Relaxed structures from a DFT study of Ga on Zn's site next to Li on Zn's site in InGaZnO4 (P2/m); Ga and Zn ordered in rows

They can include metastable forms, forms that only their symmetry keeps from distorting, and reference structures, such as a clean host or a free molecule. Many lattices were held, and may come from another functional. Learned potentials proposed many of the starting structures, and made any amorphous part.

A supercell with the defect (25 Ga, 24 In, 1 Li, 96 O and 22 Zn atoms, charge +1, net moment 1 μB), relaxed in HSE06:
168
Lattice="-6.6269 -7.6318 8.5523 -6.6422 7.5823 -8.6074 -3.3892 -9.5682 -8.6349" pbc="T T T"
O -9.932 -1.928 -15.089
Ga -8.38 -2.911 -14.664
O -13.348 -5.791 -12.843
O -6.727 -5.74 -12.821
O -8.382 -2.911 -12.776
O -10.009 -0.085 -12.772
O -9.987 -5.771 -12.692
O -11.648 -2.899 -12.698
O -8.315 2.812 -12.649
In -11.681 -4.82 -11.732
In -8.367 -4.83 -11.645
In -10.037 -1.984 -11.63
In -6.7 -1.952 -11.646
In -8.336 0.895 -11.641
O -11.701 -6.745 -10.713
O -6.721 -3.875 -10.664
O -8.374 -1.025 -10.655
O -8.333 -6.759 -10.552
O -10.015 -3.893 -10.544
Ga -13.359 -9.608 -8.661
Zn -11.676 -6.736 -8.732
Zn -5.053 -6.709 -8.696
Zn -6.691 -3.865 -8.676
Zn -8.345 -1.007 -8.668
Ga -3.391 -9.558 -8.628
Ga -8.369 -6.75 -8.613
Ga -10.024 -3.889 -8.602
Ga -5.032 -0.999 -8.591
Ga -6.683 1.856 -8.588
Ga -8.321 4.721 -8.531
O -13.392 -7.73 -8.438
O -8.404 -4.868 -8.417
O -10.06 -2.005 -8.415
O -6.707 3.738 -8.416
O -6.744 -7.769 -8.348
O -9.972 -7.664 -8.322
O -11.626 -4.812 -8.304
O -4.984 -4.793 -8.3
O -6.629 -1.928 -8.293
O -8.282 0.933 -8.295
O -13.425 -9.654 -6.542
O -15.072 -6.793 -6.531
O -8.387 -6.76 -6.471
O -10.039 -3.898 -6.458
O -11.686 -1.036 -6.457
O -8.348 4.72 -6.491
O -9.973 -9.57 -6.398
O -11.612 -6.711 -6.357
O -4.933 -6.686 -6.369
O -3.4 -3.877 -6.446
O -13.262 -3.848 -6.353
O -5.053 -1.017 -6.427
O -6.708 1.862 -6.443
O -4.934 4.809 -6.358
O -6.609 -3.829 -6.343
O -8.263 -0.962 -6.344
O -9.913 1.896 -6.326
O -6.733 -9.642 -6.194
Ga -9.998 -7.676 -6.168
Ga -11.646 -4.822 -6.164
Ga -6.655 -1.942 -6.151
Ga -8.409 -10.575 -6.12
Zn -11.705 -10.545 -6.098
Zn -13.338 -7.699 -6.118
Ga -3.361 -7.674 -6.053
Zn -6.667 -7.611 -6.059
Zn -8.332 -4.811 -6.07
Ga -4.993 -4.792 -6.124
Zn -9.979 -1.955 -6.062
Zn -3.342 -1.937 -6.064
Ga -8.297 0.924 -6.137
Zn -5.002 0.934 -6.079
Li -4.953 -10.568 -6.004
Zn -6.666 3.807 -6.042
O -8.372 -10.536 -4.21
O -9.996 -7.689 -4.232
O -11.653 -4.823 -4.223
O -5.007 -4.804 -4.185
O -13.275 -1.959 -4.205
O -6.671 -1.955 -4.205
O -8.295 0.907 -4.19
O -10.003 -13.379 -4.098
O -11.66 -10.511 -4.116
O -13.312 -7.681 -4.13
O -6.648 -7.646 -4.089
O -8.298 -4.802 -4.089
O -9.948 -1.935 -4.08
O -3.314 -1.938 -4.076
O -11.626 0.901 -4.057
O -4.985 0.947 -4.088
In -3.323 1.912 -3.151
In -11.677 -12.435 -3.117
In -8.354 -12.437 -3.085
In -10.01 -9.576 -3.084
In -6.668 -9.574 -3.082
In -11.654 -6.727 -3.127
In -8.333 -6.717 -3.091
In -13.299 -3.873 -3.077
In -9.978 -3.863 -3.105
In -6.661 -3.849 -3.064
In -11.613 -1.007 -3.056
In -8.302 -0.993 -3.066
In -5.009 -0.989 -3.145
In -9.95 1.869 -3.099
In -6.638 1.876 -3.052
In -5.018 -6.697 -3.039
In -3.341 -3.828 -3.028
O -11.732 -14.369 -2.127
O -6.715 -11.49 -2.086
O -8.35 -8.633 -2.096
O -10.01 -5.783 -2.103
O -3.372 -5.747 -2.051
O -11.644 -2.93 -2.092
O -5.023 -2.863 -2.052
O -8.343 -14.34 -1.989
O -10.014 -11.482 -1.981
O -11.657 -8.619 -1.982
O -13.294 -5.786 -1.981
O -8.315 -2.901 -1.96
O -6.632 -0.058 -2.046
O -9.943 -0.028 -1.962
O -3.321 -0.008 -2.044
O -5.03 -8.592 -1.931
O -6.672 -5.75 -1.949
O -1.68 -2.834 -1.897
Ga -3.284 0.004 -0.211
Zn -6.686 -11.473 -0.104
Zn -8.325 -8.614 -0.111
Zn -9.978 -5.762 -0.126
Zn -3.347 -5.731 -0.061
Zn -11.627 -2.919 -0.108
Zn -4.986 -2.864 -0.066
Zn -6.614 -0.033 -0.063
Ga -8.359 -14.346 -0.049
Ga -10.014 -11.49 -0.038
Ga -5.029 -8.606 0.01
Ga -6.67 -5.748 -0.003
Ga -8.318 -2.901 -0.021
O -9.97 -15.332 0.114
O -11.639 -0.93 0.132
O -8.407 -12.472 0.151
O -10.046 -9.604 0.162
O -11.691 -6.747 0.178
O -5.061 -6.721 0.194
O -6.703 -3.859 0.181
O -8.358 -1.015 0.179
O -1.676 -0.888 0.194
O -6.629 -9.538 0.298
O -8.276 -6.676 0.293
O -9.92 -3.825 0.289
O -3.295 -3.787 0.296
O -4.79 -0.877 0.407
O -6.687 -5.763 2.139
O -8.34 -2.908 2.142
O -8.251 -8.571 2.261
O -9.897 -5.707 2.274
O -4.937 -2.853 2.252
Ga -6.641 -9.547 2.445
Ga -8.285 -6.688 2.431
Ga -9.949 -3.819 2.422
Zn -8.329 -12.429 2.523
Ga -3.284 -3.791 2.46
Zn -4.985 -6.681 2.555
Zn -6.649 -3.841 2.553
O -8.264 -6.698 4.386
In -8.285 -8.613 5.453
In -6.635 -5.724 5.552
O -6.676 -7.656 6.614
